{"compound": "MgSnP2", "space_group": "I-42d", "method": "HSE06 hybrid DFT", "remark": "doubtful: it includes the strain energy of another functional's geometry", "ΔEf [eV/atom]": -0.38}
{"compound": "SrGe2I6", "space_group": "C2/m", "method": "rev-vdW-DF2", "remark": "doubtful: it includes the strain energy of another functional's geometry", "ΔEf [eV/atom]": -1.08}
{"compound": "orthorhombic Al3ZnSc2", "space_group": "Pmm2", "method": "GAM", "ΔEf [eV/atom]": -0.33}
{"compound": "tetragonal Sc2InYTe2", "space_group": "P4mm", "method": "DFT (PBEsol)", "ΔEf [eV/atom]": -0.65}
{"compound": "orthorhombic Zn3CaS2Se2", "space_group": "Amm2", "method": "PET-OMat-S (machine-learned potential)", "ΔEf [eV/atom]": -0.97}
{"compound": "tetragonal AgAu4Ni", "space_group": "P4/mmm", "method": "HSE06 hybrid DFT", "ΔEf [eV/atom]": 0.05}
{"compound": "orthorhombic Sc2Se3", "space_group": "Pnma", "method": "SevenNet-l3i5 (machine-learned potential)", "ΔEf [eV/atom]": -1.59}
{"compound": "trigonal PdLiRbF6", "space_group": "P312", "method": "RPA@r²SCAN", "ΔEf [eV/atom]": -2.16}
{"compound": "orthorhombic GaIrRuCa2Si", "space_group": "Pmm2", "method": "LAK", "remark": "doubtful: it includes the strain energy of another functional's geometry", "ΔEf [eV/atom]": -0.68}
{"compound": "SnIn2S2Te2", "space_group": "R3m", "method": "vdW-DF-cx", "remark": "doubtful: it includes the strain energy of another functional's geometry", "ΔEf [eV/atom]": -0.40}
{"compound": "ZrSnSe4", "space_group": "P2/m", "method": "rev-vdW-DF2", "ΔEf [eV/atom]": -0.78}
{"compound": "tetragonal ZnZr2Mg", "space_group": "P4/mmm", "method": "PET-MAD-S 1.6 (machine-learned potential)", "ΔEf [eV/atom]": -0.07}